* Pt3PdNi4 [P4mm], (110) surface, 7.6 Å film: r2SCAN (remark: doubtful) work function 5.10 eV
* NiV2S4(001) [C2/m], 10.4 Å thick film: AM05 work function 5.08 eV
* Fe3Al2Ge(10-10) [P6_3/mmc], 4.2 Å thick film: r2SCAN work function 4.37 eV
* WAg [Cmme], (100) surface, 4.7 Å film: r2SCAN+SOC work function 4.25 eV
* Ba2Cu3O5 [Immm], (010) surface, 5.9 Å film: r2SCAN+rVV10 work function 3.83 eV
* TiVO4(100) [Pmma], 7.6 Å thick film: BEEF-vdW work function 5.22 eV
* BaGaAl(11-20) [P-6m2], 8.9 Å thick film: r2SCAN+D3(BJ)-ATM work function 3.03 eV
* BaRh2Sb(10-10) [R-3m], 5.2 Å thick film: r2SCAN+rVV10 work function 2.68 eV
* Gd2CuO4(100) [I4/mmm], 5.8 Å thick film: r2SCAN work function 4.39 eV
* La8AgCu2(110) [C2/m], 14.8 Å thick film: HISS work function 2.69 eV
* Sc6MnGa5(001) [Immm], 6.9 Å thick film: HISS work function 4.15 eV
* Mg3Y3AuCu2(10-10) [P-62m], 6.4 Å thick film: v2-sregTM work function 3.08 eV